Computed values

Rb$_2$K$_3$NaO$_2$Te in Pmm2, No. 25 was studied in SevenNet-0 (machine-learned potential) (remark: without LO-TO splitting), where its highest zone-center phonon equals 355 cm-1.